DFT results

[LDA] SrPdAs2O6 (R3m) (remark: doubtful): reciprocal of the direction-averaged inverse hole effective mass = 4.849 m₀
[LDA] Li4HF3 (Pm-3m): reciprocal of the direction-averaged inverse hole effective mass = 1.830 m₀, GH = 56.38 GPa, Young's modulus E in the Hill approximation = 135.4 GPa, C11 = 145.5 GPa, C12 = 40.38 GPa
[r2SCAN] gadolinium vanadate (GdVO4) (I41/amd), +1.5% (100) biaxial strain (remark: doubtful): reciprocal of the direction-averaged inverse hole effective mass = 4.720 m₀
[LDA] Mo2S2SeTe, free-standing 2D crystal, +0.8% in-plane biaxial strain (remark: doubtful): reciprocal of the direction-averaged inverse hole effective mass = 0.684 m₀